Computed values

- a-C:H with 36 at.% H (modeled as C96H54), one Xe atom: rev-vdW-DF2 on r2SCAN+rVV10 geometries (remark: not checked against measurements; the glass is a bond-switching model) E_sol (most stable site, vs. free gas, < 0 if bound, median of 5 cells) -0.17 eV
- polar orthorhombic (Pca21) ZrO2 with N on 3.12% of the anion sites and H on 3.12% of the anion sites, stress-free, Zr32O60N2H2 cell: r2SCAN (remark: not checked against measurements) unit-cell dimension a 5.281 Å, lattice parameter b 5.072 Å, unit-cell dimension along the c axis 5.112 Å
- Si substituting for one Al atom at a depth of 4.1 Å in Al/Co-terminated CoAl(110): rev-vdW-DF2 z(Si) − z(top atoms of clean surface) -4.13 Å, off-site displacement of Si 0.01 Å, distance between Si and the closest Co atom 2.36 Å, distance between Si and the closest Al atom 2.86 Å, atoms-in-molecules (AIM) charge of silicon 0.26 e, maximum host-atom displacement 0.08 Å
- H-occupied O vacancy in amorphous In-Ga oxide with In:Ga = 1:1, electron chemical potential at the CBM, 24 sampled sites that can bind excess electrons: r2SCAN (remark: a learned potential made the glass; not checked against measurements) proportion of sites with a stable charge of +1 100 %
- an O vacancy near the interface of amorphous HfO2 on amorphous InGa3Zn2O8, 2.0 Å into the amorphous HfO2 from interface 2, total charge +2, reaction: H in the O vacancy + H on a nearby anion → the vacancy + H2: r2SCAN + transition-state theory with a kT/h prefactor (remark: one path at one site in one model; the reactants have a lower arrangement; not checked against measurements) log10 of the ZPE-corrected forward rate constant in s⁻¹ at 125 °C 3.4, log10 of the ZPE-corrected forward rate constant in s⁻¹ at 400 °C 7.5
- aqueous YCl2(H2O)-OY(OH)2(H2O) + HF reaction (Y–O cleavage, Y2O3 cluster model), with 3 extra explicit water molecules and 1 M etchant, route where the new group first attaches to the metal: LC-ωPBE-D3(BJ)/SMD//B3LYP-D4 (remark: this method missed its lab check; the change with temperature is unreliable; the metal has fewer neighbors than in many solids, so may react far more easily than its film; the metal may hold too few waters; ωB97M-V's barriers on metals are below measured ones; forms with a further bridge, which can be much lower, were left out) log10 k (Eyring, per bond, k in s⁻¹, 80 °C, 1 M etchant) 6.7
- Si(100)-(2×1), with one H on each dimer atom versus amorphous SiO2 with 4.1 OH per nm², initial uptake of B2H6 with no inhibitor, precursor at 10 Pa: transition-state theory on ωB97M-V//r2SCAN+rVV10 (no better than guessing on published processes) (remark: r2SCAN+rVV10 missed its lab check on sticking probabilities; first steps on ideal surfaces, not a film's selectivity; one patch of a glass that a learned potential made; the slab has a lower form; this approach missed its lab check on selectivity; uptake on H-terminated Si may be too low) log₁₀[r_uptake(H-terminated Si)/r_uptake(SiO2)] at 400 °C -5.3, log₁₀[r_uptake(H-terminated Si)/r_uptake(SiO2)] at 500 °C -4.4, log₁₀[r_uptake(H-terminated Si)/r_uptake(SiO2)] at 600 °C -3.7
- the reaction RuOF4* + BH2* → RuOF3* + BH2F* on Ru(0001): rev-vdW-DF2 Ru-F separation at the saddle point for the dissociating bond 2.30 Å, d(F–B) at the transition state for the incipient bond 2.14 Å, absolute value of the transition-state imaginary frequency, frozen slab 148 cm⁻¹, net Bader charge on the adsorbate in the activated complex -1.56 e, zero-point energy contribution to the forward activation barrier -0.01 eV
- amorphous InGaZnO4 (cooled at 270 K/ps), In atom (neighbours O at 2.13, 2.14, 2.15, 2.17, 2.23 and 2.51 Å; nearest metal Zn at 2.99 Å; 3.74 Å from the defect) at an O vacancy (charge +1; the missing O was bonded to 2 In, 1 Ga and 1 Zn; nearest metals Ga at 1.9 Å, Zn at 2.0 Å, In at 2.2 Å, In at 2.3 Å and Ga at 3.7 Å): r2SCAN (remark: a learned potential made the glass; it may ionize in a larger cell; this form is never the stable one in HSE06) s-like net spin within the atom's PAW radius 0.007 electrons, p-orbital spin population in the atom's PAW sphere 0.002 electrons, d-projected spin population within the atomic PAW sphere 0.000 electrons
- cobalt diantimonide (No. 58), r²SCAN geometry, c < a < b setting: PBEsol + Boltzmann transport with a constant mean free path (remark: not checked against measurements) orbital magnetoresistance with the field perpendicular to the current (three-axis average, field × mean free path = 100 T nm) 0.67 %, orbital magnetoresistance with the field perpendicular to the current (three-axis average, field × mean free path = 1000 T nm) 26 %, orbital Δρ_∥/ρ_0 averaged over three axes at Bℓ = 100 T·nm 0.23 %, orbital Δρ_∥/ρ_0 averaged over three axes at Bℓ = 1000 T·nm 11 %
- gas-phase abstraction Ru(C6H6)(chd) + CH3 → Ru(cyclo[CH2CHCHCHCHCH])(C6H6) + CH4, chd: 1,3-cyclohexadiene: r2SCAN-D4//ωB97X-D3(BJ) (remark: the same calculation in ωB97M-V missed its lab check on activation energies) 298 K activation enthalpy for the doublet channel measured from the separated-reactant asymptote 18.0 kJ/mol
- MgAl2O4 spinel (Fd-3m), In on Mg's site: DD-RSH-CAM (remark: this method missed its lab check) most positive stable charge 1 e, lowest stable charge state q -1 e
- a-SiO2 (low density) containing one interstitial Al atom, E_F = E_CBM − E_g/2: r2SCAN+rVV10 on r2SCAN geometries (remark: not checked against measurements; the glass is a bond-switching model; a higher charge may be more stable) thermodynamically stable charge state 1 e
- dissociative ionization of gaseous H3PO4 to PO(OH)2⁺ + OH + 2e⁻ by electron impact, parent molecule: phosphoric acid: CCSD(T)//ωB97X-D3(BJ) (remark: not checked against measurements) minimum energy thermochemically required for the reaction at 0 K 13.26 eV
- H-covered 4H-SiC(000-1), reaction CH3(g) + H* → CH4(g) (abstraction by a radical) at a surface C atom, 0.98 nm² cell: rev-vdW-DF2//r2SCAN+rVV10 (remark: r2SCAN+rVV10 missed its lab check on barriers) transition-state energy relative to the adsorbed state 0.17 eV, apparent activation energy (TS relative to the separated reactants) 0.05 eV, barrier for the back reaction of the adsorbed products 0.56 eV, effective energy barrier including the desorption step (largest climb from any state to any later state) 0.17 eV
- polar orthorhombic ZrO2 (space group Pca2_1) with 12.5% of the cations replaced by In and 12.5% by Ta, at zero stress, single quasirandom Zr24In4Ta4O64 supercell without domain walls, tensor axes: 1 long axis, 3 along P (P = 0 in fluorite): HSE06 (remark: not checked against measurements) d33 -2.5 pm/V, d31 -11.8 pm/V, d32 -1.4 pm/V, d15 -7.3 pm/V, d24 6.1 pm/V, effective thin-film piezoelectric constant d33,f, clamped in plane, along c -4.98 pm/V
- one H2 molecule on free-standing graphene with a divacancy whose 4 rim atoms are replaced by N: rev-vdW-DF2 on r2SCAN+rVV10 geometries (remark: r2SCAN+rVV10 missed its lab check on the few such cases measured; one such state, which may not be the lowest) energy relative to the free gas (dissociated and chemisorbed) -3.06 eV
- indium gallium oxide (amorphous, 1 In per 5 Ga), O atom (bonded to 1 In and 3 Ga; to 1 In and 2 Ga without the defect; 2.07 Å from the defect) at an O vacancy holding one H (charge -1; as H on metal; the missing O was bonded to 3 Ga; nearest metals Ga at 2.1 Å, Ga at 2.2 Å, Ga at 2.3 Å, Ga at 3.1 Å and Ga at 3.7 Å): HSE06 on r2SCAN geometries (remark: such values missed their lab check; a learned potential made the glass; metals trap two of the electrons, and in HSE06 such forms are almost never as stable as charge +1; includes a lasting rearrangement of the glass; the sign means little, as η is near 1) ¹⁷O quadrupolar coupling constant C_Q 1.98 MHz
- iridium monosilicide (No. 62), Ir randomly substituted for Si, Si-site fraction 12%, overall site fraction 6.0/100: PBEsol (remark: part may come from the host's own distortion; a cell changed shape, which a film might not allow) RMS atomic displacement from lattice sites 0.19 Å, largest principal strain against the perfect crystal at equal volume (in any cell, uncertain by up to 2 points) 6.2 %
- W(110) (clean surface), Sn atom (in C4H12N2Sn; bonded to 2 N, and to 4 W of the surface) of reacted Sn(NMe2)4 (split into C4H12N2Sn (on W) and 2 × C2H6N (on W)), adsorbate coverage of 0.88 per nm²: r2SCAN+rVV10 (remark: other products may be lower) d_min(Sn–N) 2.08 Å, longest Sn–N bond length 2.18 Å, shortest Sn(adsorbate)–W(surface) bond length 2.67 Å, longest adsorbate–surface Sn–W bond 3.13 Å, vertical position with respect to the top non-H surface atom prior to adsorption 2.3 Å
- the gas-phase dissociation CuCl(OH) → CuCl + OH: PBE0-D3(BJ)//ωB97X-D3(BJ) (remark: not checked against measurements; the double hybrid and the other functionals disagree) bond dissociation energy at 0 K 2.59 eV
- the gas-phase dissociative electron attachment e⁻ + ZnH(vinyl) → ZnH⁻ + C2H3: PBE0-D3(BJ)//ωB97X-D3(BJ) (remark: not checked against measurements) minimum energy thermochemically required for the reaction at 0 K 2.55 eV
- scandium trialuminide (No. 221), Al randomly substituted for Sc, Sc-site fraction 12%, overall site fraction 2.9/100: PBEsol typical Sc–Sc nearest-neighbor distance 4.03 Å, typical nearest-neighbor distance from Sc to Al 2.86 Å, typical Al–Al nearest-neighbor distance 2.87 Å
- the gas-phase dissociative ionization e⁻ + Nb(O)Me3 → Nb(O)Me2 + CH3⁺ + 2 e⁻: B2GP-PLYP-D3(BJ)//ωB97X-D3(BJ) (remark: not checked against measurements) minimum energy thermochemically required for the reaction at 0 K 12.87 eV